LAK + Landauer transport gives the Σ43 (761)[-111] symmetric tilt grain boundary in fcc Cu (remark: the same calculation in r2SCAN missed its lab check) a specific resistance of 0.0796 fΩ m², a mean electron reflectance of 8.49 % and a Landauer conductance per unit cross-sectional area of 1.067 ×10¹⁵ S/m².